Calculated properties

With PET-OMAD-S (machine-learned potential), we obtain for B5N4P [I-4] a shear modulus (VRH average) of 280.0 GPa, a polycrystalline Young's modulus (Hill) of 636.1 GPa, a second-order elastic constant C11 of 614.0 GPa, a second-order elastic constant C12 of 120.1 GPa, a second-order elastic constant C13 of 139.2 GPa and a second-order elastic constant C33 of 594.2 GPa. Calculations on InSc3Hf5 [Fmm2] with MACE-MPA-0 (machine-learned potential) yield a shear modulus (VRH average) of 42.55 GPa, a polycrystalline Young's modulus (Hill) of 108.6 GPa, a largest normal-mode wavenumber at the simulation cell's Brillouin-zone center of 175.7 cm⁻¹, an energy of mixing ΔE_mix (reference states: Sc8In and Hf8In, both in space group I4/mmm) of 23.27 meV/atom, a Voigt-Reuss-Hill Poisson ratio ν_VRH of 0.276 and a polycrystalline longitudinal sound velocity of 3.830 km s⁻¹. Calculations on BeLiAs [P63mc] with PET-MAD-S 1.6 (machine-learned potential) yield a shear modulus (VRH average) of 64.34 GPa, a polycrystalline Young's modulus (Hill) of 146.8 GPa, a second-order elastic constant C11 of 163.3 GPa, a second-order elastic constant C12 of 37.44 GPa, a second-order elastic constant C13 of 19.30 GPa and a second-order elastic constant C33 of 138.2 GPa. Calculations on RuMnP4 [P2/m] with MACE-MPA-0 (machine-learned potential) yield a shear modulus (VRH average) of 112.4 GPa, a polycrystalline Young's modulus (Hill) of 273.4 GPa, a Voigt-Reuss-Hill Poisson ratio ν_VRH of 0.216, a polycrystalline longitudinal sound velocity of 7.486 km s⁻¹, a transverse wave speed cT in a polycrystalline solid of 4.503 km s⁻¹ and a Debye characteristic temperature from elastic data of 615.5 K. Calculations on LiRuAs2O6 [R3] with PBEsol (remark: not the ground state) yield a shear modulus (VRH average) of 12.94 GPa, a polycrystalline Young's modulus (Hill) of 34.57 GPa, a second-order elastic constant C11 of 104.9 GPa, a second-order elastic constant C12 of 46.36 GPa, a second-order elastic constant C13 of 1.99 GPa and a second-order elastic constant C33 of 48.23 GPa. Calculations on AuRbCsAs [Ama2] with PET-MAD-S 1.6 (machine-learned potential) yield a shear modulus (VRH average) of 6.38 GPa, a polycrystalline Young's modulus (Hill) of 17.05 GPa, a largest normal-mode wavenumber at the simulation cell's Brillouin-zone center of 199.4 cm⁻¹, a Voigt-Reuss-Hill Poisson ratio ν_VRH of 0.336, a polycrystalline longitudinal sound velocity of 2.113 km s⁻¹ and a transverse wave speed cT in a polycrystalline solid of 1.051 km s⁻¹. With PBEsol, we obtain for Cd2SrBr5Cl [Cm] a shear modulus (VRH average) of 4.87 GPa, a polycrystalline Young's modulus (Hill) of 12.33 GPa, a Voigt-Reuss-Hill Poisson ratio ν_VRH of 0.266, a polycrystalline longitudinal sound velocity of 1.879 km s⁻¹ and a transverse wave speed cT in a polycrystalline solid of 1.061 km s⁻¹. Calculations on Al3TaTi2 [Cmmm] with PET-MAD-S 1.6 (machine-learned potential) yield a shear modulus (VRH average) of 60.12 GPa, a polycrystalline Young's modulus (Hill) of 154.7 GPa, a Voigt-Reuss-Hill Poisson ratio ν_VRH of 0.286, a polycrystalline longitudinal sound velocity of 5.737 km s⁻¹, a transverse wave speed cT in a polycrystalline solid of 3.139 km s⁻¹ and a Debye characteristic temperature from elastic data of 411.6 K. With MACE-MPA-0 (machine-learned potential), we obtain for MnCoRuSn [Pmmm] a shear modulus (VRH average) of 85.45 GPa, a polycrystalline Young's modulus (Hill) of 222.9 GPa, a Voigt-Reuss-Hill Poisson ratio ν_VRH of 0.304, a polycrystalline longitudinal sound velocity of 5.639 km s⁻¹, a transverse wave speed cT in a polycrystalline solid of 2.992 km s⁻¹ and a Debye characteristic temperature from elastic data of 408.1 K. With PET-OMat-S (machine-learned potential), we obtain for Ge5S2Se2Te [R3m] a shear modulus (VRH average) of 19.68 GPa, a polycrystalline Young's modulus (Hill) of 49.57 GPa, a second-order elastic constant C11 of 79.73 GPa, a second-order elastic constant C12 of 24.56 GPa, a second-order elastic constant C13 of 25.40 GPa and a second-order elastic constant C33 of 32.11 GPa. Calculations on A15 V3Pd [Pm-3n] with PET-OMAD-S (machine-learned potential) yield a shear modulus (VRH average) of 89.24 GPa, a polycrystalline Young's modulus (Hill) of 234.2 GPa, a second-order elastic constant C11 of 365.3 GPa, a second-order elastic constant C12 of 128.8 GPa, a second-order elastic constant C44 of 73.82 GPa and a Voigt-Reuss-Hill Poisson ratio ν_VRH of 0.312. With PBEsol, we obtain for Rb3CsN6I2 [P4] a shear modulus (VRH average) of 9.26 GPa, a polycrystalline Young's modulus (Hill) of 23.30 GPa, a largest normal-mode wavenumber at the simulation cell's Brillouin-zone center of 2095 cm⁻¹, an energy of mixing ΔE_mix (reference states: Rb2N3I and Cs2N3I, both in space group P4/mbm) of 2.539 meV/atom, a Voigt-Reuss-Hill Poisson ratio ν_VRH of 0.257 and a polycrystalline longitudinal sound velocity of 2.739 km s⁻¹. Calculations on Sc3YS4 [Pm-3m] with PET-OMAD-S (machine-learned potential) yield a shear modulus (VRH average) of 51.94 GPa, a polycrystalline Young's modulus (Hill) of 133.6 GPa, a largest normal-mode wavenumber at the simulation cell's Brillouin-zone center of 377.3 cm⁻¹, an energy of mixing ΔE_mix (reference states: ScS and YS, both in space group Fm-3m) of 32.54 meV/atom, a Voigt-Reuss-Hill Poisson ratio ν_VRH of 0.286 and a polycrystalline longitudinal sound velocity of 6.535 km s⁻¹. With MACE-MPA-0 (machine-learned potential), we obtain for MgPbSrO2ICl [Cm] a shear modulus (VRH average) of 14.41 GPa, a polycrystalline Young's modulus (Hill) of 36.80 GPa, a Voigt-Reuss-Hill Poisson ratio ν_VRH of 0.276, a polycrystalline longitudinal sound velocity of 3.072 km s⁻¹, a transverse wave speed cT in a polycrystalline solid of 1.708 km s⁻¹ and a Debye characteristic temperature from elastic data of 194.6 K. Calculations on CoCu8 [I4/mmm] with MACE-MPA-0 (machine-learned potential) yield a shear modulus (VRH average) of 50.75 GPa, a polycrystalline Young's modulus (Hill) of 135.2 GPa, a second-order elastic constant C11 of 221.3 GPa, a second-order elastic constant C12 of 60.77 GPa, a second-order elastic constant C13 of 119.6 GPa and a second-order elastic constant C33 of 164.2 GPa. Calculations on CuAuPt2 [P4/mmm] with EAM (force field) yield a shear modulus (VRH average) of 61.11 GPa, a polycrystalline Young's modulus (Hill) of 168.4 GPa, a second-order elastic constant C11 of 275.9 GPa, a second-order elastic constant C12 of 195.0 GPa, a second-order elastic constant C13 of 209.1 GPa and a second-order elastic constant C33 of 297.3 GPa.